compound & space group & case & method & remark & result \\
\hline
Sn4TeS3 & P-1 & - & r2SCAN+rVV10 & - & volume per atom 26.9 Å³/atom \\
MnTi₂O₂(PO₄)₂ & P2₁/c, monoclinic & - & r2SCAN+U & - & bulk modulus B 99 GPa \\
spinel CdAl₂S₄ & Fd3̄m, cubic & - & perturbation theory (r2SCAN) & - & ion-clamped dielectric constant passed to AMSET 5.7 \\
Ca8Ni & Fm-3m & - & Meep, on r2SCAN & - & extinction ratio of the wire-grid polariser at a wavelength of 193 nm 0.7 dB; 193 nm transmittance as a wire-grid polarizer 13 % \\
EuGe2-type SrGe₂ & - & - & rev-vdW-DF2 & - & magnetic moment per atom 0.00 Bohr magnetons per atom \\
BaZr₄S₈ & R3̄m, rhombohedral & (011̄8) face & DFT (r2SCAN) & - & specific surface energy 0.42 J/m2 \\
RbSbF6 & R-3 & - & an optimally tuned hybrid (PBE-based, with a spin-orbit correction) & - & min. direct gap minus Eg (optimally tuned hybrid DFT) 0.08 eV \\
CaNiZn & P6̄2m, hexagonal & (303̄1) face, non-spin-polarized & DFT (r2SCAN) & perhaps lowered by a distortion & specific surface energy 0.81 J/m2 \\